Calculated properties

Crystal	Space group	System	Method	Remark	Result
transition state of the gas-phase silylation Cu(iPr-amd) + SiH4 → Cu(SiH3) + HiPr-amd	-	singlet path; HiPr-amd: N,N'-diisopropylacetamidine, iPr-amd: N,N'-diisopropylacetamidinate	ωB97X-D3(BJ)	-	bond-breaking Cu···N distance 1.89 Å; Cu-N Mayer bond order (breaking bond) 0.70; bond-breaking H···Si distance 1.74 Å; H-Si Mayer bond order (breaking bond) 0.66; Cu-Si distance (forming bond) 2.33 Å; Mayer bond index for the forming Cu-Si bond 0.56
aqueous oxidation of the Si-Si bond of SiH2(OH)-SiH2BH3⁻ (a cluster model of boron-doped silicon) by H2O2	-	microsolvated by 3 additional H2O, etchant at 1 M, multistep oxidative route, not the lowest identified	LC-ωPBE-D3(BJ)/SMD//B3LYP-D4	this method missed its lab check	overall free-energy barrier ΔG‡ (25 °C, largest climb from the reactants or any earlier minimum) 146.0 kJ/mol
OH/H-terminated Si(100)-(2×1) (one of each per dimer, all OH on the same side of the dimer row)	-	reaction BuSH → SBu* + H* (by S-H scission, opening one of the surface's Si-Si bonds; BuSH = butanethiol), 1.18 nm² slab cell, gas phase at 10 Pa	transition-state theory on r²SCAN+rVV10	this method missed its lab check on sticking probabilities; with estimated vibrations	log10 of the first-order pre-exponential factor for reaction of the adsorbed species in s⁻¹ at 250 °C 11.9; log10 of the rate constant from the adsorbed state in s⁻¹ at 250 °C -3.4
amorphous HfO2 surface with an OH density of 6.7 nm⁻²	-	reaction O-H* + Hf(NMe2)4 → O-Hf(NMe2)3* + HNMe2 (Hf(NMe2)4 = tetrakis(dimethylamido)hafnium), lateral cell area: 1.19 nm²	ωB97M-V//r²SCAN+rVV10	r2SCAN+rVV10 missed its lab check on barriers; a lower path may exist; one patch of a glass that a learned potential made	E_TS − E(separated reactants) -2.13 eV
B replacing Si at the (114)[1-10] STGB in C11b MoSi2	-	one solute per 0.81 nm² of boundary area	r2SCAN	not checked against measurements	E_seg at the most stable segregation site, relative to a substitutional site in bulk MoSi2 (negative if bound) -1.54 eV
gaseous CoBr2⁺	-	quintet, cation of: cobalt dibromide	r²SCAN-D4//ωB97X-D3(BJ)	the triplet is spin-contaminated, so the true gap may differ much; a ground state's spin is unsure	triplet–quintet electronic energy gap, E(triplet) − E(quintet) 0.84 eV
gaseous CH2BrI	-	name: bromoiodomethane	binary-encounter-Bethe (BEB) theory on Hartree-Fock orbitals with an ωB97M-V threshold	not checked against measurements	k_iz (Maxwellian, T_e = 2 eV) 5e-16 m³/s; k_iz (Maxwellian, T_e = 3 eV) 3.7e-15 m³/s; k_iz (Maxwellian, T_e = 5 eV) 2.2e-14 m³/s; k_iz (Maxwellian, T_e = 10 eV) 9.8e-14 m³/s
dissociative electron attachment to gas-phase RhF(CO)2 yielding F⁻ and Rh(CO)2	-	-	CCSD(T)//ωB97X-D3(BJ)	not checked against measurements	thermochemical onset at 0 K 1.15 eV
non-crystalline In–Ga–Zn oxide with [In]:[Ga]:[Zn] = 2:2:1	-	Ga atom (bonded to 5 O; 2.92 Å from the defect) at interstitial H (charge +1; as a hydroxyl; nearest metals In at 2.3 Å, Ga at 2.6 Å, In at 2.6 Å, In at 2.7 Å and Ga at 2.9 Å)	r2SCAN	such values missed their lab check; a learned potential made the glass	⁷¹Ga C_Q 12.9 MHz; EFG asymmetry parameter η 0.38
layered hexagonal GaN co-doped with 12.5 cat% Mg and 12.5 cat% Hf, held flat	-	no applied stress, one SQS realization with cell contents Ga36Mg6Hf6N48	LDA	the same calculation in HSE06 missed its lab check	calculated band gap (counting any defect levels) 1.49 eV
SF4 adsorbate on a hydroxylated α-Al2O3(0001) surface with a bridging OH coverage of 15.3 per nm²	-	molecularly adsorbed at 0.73 per nm²	r²SCAN+rVV10	-	net atoms-in-molecules (Bader) charge on the adsorbate -0.13 e; vacuum level shift ΔE_vac due to adsorption 0.44 eV
AlN (wurtzite), Y content 16.7% of cation sites	-	zero external stress, single Al40Y8N48 SQS cell, concerted ferroelectric switching via layered hexagonal geometry	r2SCAN	-	P_s along c (ΔP/2) 119.9 μC cm⁻²
SiICH3* → CH3* + SiI* on Si-terminated NbSi2(10-12)	-	-	harmonic transition-state theory on rev-vdW-DF2	this method missed its lab check on barriers; a pose with a barely broken bond is lower; the surface itself rearranges	log10 of the reverse rate constant in s⁻¹ at 300 °C, per site at unit coverages -1.2
dissociation of adsorbed SiHOC(CH3)(CHC(CH3)(O)) into adsorbed SiOC(CH3)(CHC(CH3)(O)) and an adsorbed H atom on the Si-terminated (111) surface of NiSi2	-	-	RPBE//rev-vdW-DF2	not checked against measurements	ΔE_rxn (species adsorbed separately) 0.15 eV
aqueous cleavage of the Si-Si bond of SiH2(OH)-SiH2PH2 (a cluster model of phosphorus-doped silicon) by HF2⁻	-	with 3 extra explicit water molecules and 1 M etchant, via an associative route	ωB97M-V/C-PCM//B3LYP-D4	this method missed its lab check	overall free-energy barrier ΔG‡ (25 °C, largest climb from the reactants or any earlier minimum) 63.3 kJ/mol; log10 of the pseudo-first-order Eyring rate constant per bond in s⁻¹ at 25 °C and 1 mol/L etchant 1.7
cristobalite-like germanium(IV) selenide	I-42d	H on the Se site	r²SCAN+rVV10	-	Bader charge of the H atom in charge state +1 -0.26 e; Bader charge of the H atom in charge state 0 -0.21 e; Bader charge of the H atom in charge state -1 -0.25 e
gas-phase silylation reaction SiH3N(CH3)2 + SiHCl3 → CH3N(CH3)SiH2SiCl3 + H2	-	-	PW6B95-D3(BJ)//ωB97X-D3(BJ)	not checked against measurements	activation enthalpy ΔH‡ at 298 K for the singlet pathway from isolated reactants 198.9 kJ/mol
NH3 adsorbed on Ru/Si-terminated CsCl-type RuSi(110)	-	-	RPBE//rev-vdW-DF2	the same calculation in rev-vdW-DF2 missed its lab check on binding energies	harmonic free energy of adsorption at 10 Pa and 200 °C 0.62 eV; harmonic free energy of adsorption at 10 Pa and 300 °C 0.84 eV; harmonic free energy of adsorption at 10 Pa and 400 °C 1.05 eV
N interstitial at the Σ3 (112)[1-10] symmetric tilt grain boundary in CsCl-type IrAl	-	one solute per 0.88 nm² of boundary area	r2SCAN	not checked against measurements	E_seg,min (bulk interstitial reference in IrAl, negative = bound) -2.16 eV
aqueous TiF3-OTi(OH)3 + HCl reaction (Ti–O cleavage, TiO2 cluster model)	-	microsolvated by 3 additional H2O, c(preassociated etchant) = 1 mol/L, entering ligand first adds to the metal center	ωB97M-V/SMD//B3LYP-D4	this method missed its lab check; the change with temperature is unreliable; the metal has fewer neighbors than in many solids, so may react far more easily than its film; the metal may hold too few waters; ωB97M-V's barriers on metals are below measured ones; forms with a further bridge, which can be much lower, were left out	overall free-energy barrier ΔG‡ (80 °C, largest climb from the reactants or any earlier minimum) 56.1 kJ/mol; log10 k (Eyring, per bond, k in s⁻¹, 80 °C, 1 M preassociated etchant) 4.6
dissociative electron attachment to gas-phase YBr2(NH2) yielding Br⁻ and YBr(NH2)	-	-	PBE0-D3(BJ)//ωB97X-D3(BJ)	not checked against measurements	thermochemical onset at 0 K 1.44 eV
O at the Al(111)/TiN(111) coincidence interface with Ti-terminated TiN	-	Γ = 1/0.90 atoms/nm², 13:12 interface supercell, twisted by 16.1°, TiN lattice strained -1.7% and -1.7%	r2SCAN	not checked against measurements; an idealized interface, with no sites tried inside the TiN; the fracture surfaces are metastable; the conductor would break within itself first	free-surface segregation energy (interstitial, bulk Al reference, solute on the Al fracture face, negative = binding) -1.00 eV
the gas-phase reaction ZnEt2(AsH3) → ZnEt2 + AsH3	-	-	r²SCAN-D4//PBE0-D3(BJ)	not checked against measurements; a ligand is only loosely held	bond dissociation energy at 298 K (as an enthalpy) 10.4 kJ/mol
dissociative electron capture by ScCl2(NCO) in the gas phase giving ScCl2 + NCO⁻	-	-	CCSD(T)//ωB97X-D3(BJ)	not checked against measurements	thermochemical onset at 0 K 2.03 eV
polar orthorhombic (Pca21) HfO2 with Si on 12.5% of the cation sites, with the dopants filling adjacent cation planes in turn, normal to the polar phase's a axis	-	stress-free, Hf28Si4O64 cell	r2SCAN	not checked against measurements	B_VRH 209 GPa; shear modulus (Voigt–Reuss–Hill average) 102 GPa
gas-phase dissociative electron attachment e⁻ + TiCl4(NMe3) → TiCl3(NMe3)⁻ + Cl	-	-	B2GP-PLYP-D3(BJ)//ωB97X-D3(BJ)	not checked against measurements	thermochemical onset at 0 K 1.84 eV
gas-phase dissociative ionization e⁻ + InF3(SMe2) → InF3⁺ + Me2S + 2 e⁻	-	-	r²SCAN-D4//ωB97X-D3(BJ)	not checked against measurements	thermochemical onset at 0 K 13.92 eV
IrCl(CO)3(a) + Si(CH3)3(a) → Ir(CO)3(a) + SiCl(CH3)3(a) on an Ir(111) surface	-	-	RPBE//rev-vdW-DF2	this method puts whole depositions too far uphill	ΔE_rxn (species adsorbed separately) -0.13 eV
gas-phase reaction SiH2Br2 + H2O → SiH2Br(OH) + HBr	-	-	transition-state theory on CCSD(T)//PBE0-D3(BJ)	not checked against measurements; the barrier from the reactants' complex may be much higher	base-10 logarithm of the per-molecule reaction rate in s⁻¹ at 200 °C and p(co-reactant) = 100 Pa -3.6; base-10 logarithm of the per-molecule reaction rate in s⁻¹ at 300 °C and p(co-reactant) = 100 Pa -2.5; base-10 logarithm of the per-molecule reaction rate in s⁻¹ at 400 °C and p(co-reactant) = 100 Pa -1.7
In on Sn's site beside a vacancy of S in free-standing monolayer 1T-SnS2	-	-	rev-vdW-DF2	a lower bound, as the guest's own compounds aren't counted; not checked against measurements	formation energy of the neutral defect (Sn-rich, In from solid In) 0.75 eV; formation energy of the neutral defect (S-rich, In from solid In) 0.20 eV
LiBaGe2	Pnma	r2SCAN structure, axes b < a < c	PBEsol	-	ρλ along the a axis at constant λ 23.8 ×10⁻¹⁶ Ω m²; product of bulk resistivity and electron mean free path for current along b, with constant mean free path 28.6 ×10⁻¹⁶ Ω m²; ρ₀λ product along c (constant mean free path approximation) 223 ×10⁻¹⁶ Ω m²; resistivity-mean free path product ρλ in the constant-λ approximation (from the orientationally averaged conductivity) 36.8 ×10⁻¹⁶ Ω m²
SiCl3CH3 adsorbate on Si-terminated RhSi(011) with the MnP structure (lattice axes b < a < c)	-	-	detailed balance with unit sticking on rev-vdW-DF2	this method missed its lab check on binding energies	log10 of the desorption rate constant in s⁻¹ at 200 °C 11.6; log10 of the desorption rate constant in s⁻¹ at 300 °C 12.3; log10 of the desorption rate constant in s⁻¹ at 400 °C 12.8